First-principles data

## La2SnO (P4/nmm, #129)
r2SCAN+rVV10 results
ΔEf: -2.1 eV/atom

## Tb4Cu4Ga8H (P2), no spin
r²SCAN results
ΔEf: -0.5 eV/atom

## ZrMn6Si6 (P6/mmm)
r²SCAN results
ΔEf: -0.4 eV/atom

## Co3Ni2 (R-3m, #166)
r²SCAN results
ΔEf: 0.0 eV/atom

## Gd2MgIr2 (Immm)
r²SCAN results
ΔEf: -0.7 eV/atom

## Sr19In8N7 (Fm-3m, #225)
r2SCAN+rVV10 results
ΔEf: -0.7 eV/atom

## TlSnPS4 (Pna21, #33)
HSEsol results
ΔEf: -0.4 eV/atom

## ZnInSbSe (R3m)
r2SCAN+rVV10 results
ΔEf: -0.4 eV/atom

## Sm3ErO6 (R-3)
r²SCAN results
ΔEf: -3.8 eV/atom

## Cs2ZrO3 (cesium metazirconate) (Cmcm, #63)
r2SCAN+rVV10 results
ΔEf: -2.7 eV/atom

## Y2PSe (I41/amd, #141)
r²SCAN results
ΔEf: -2.0 eV/atom

## BeGeAsP (Cc)
r²SCAN results
ΔEf: -0.3 eV/atom

## LiMgPdSb (F-43m)
r²SCAN results
ΔEf: -0.6 eV/atom

## Li2HgSiTe4 (I-42m, #121)
HSE06+D3 results
ΔEf: -0.5 eV/atom

## CuAu-type silver indium disulfide
r2SCAN+rVV10 results
ΔEf: -0.5 eV/atom

## ordered Ba0.875Ca0.125Bi2O6 (P-31m, #162)
r²SCAN results
ΔEf: -1.5 eV/atom